Q: What does hybrid DFT (HSE06) give for CdScSbS (R3m)?
A: The computed smallest direct gap is 1.142 eV.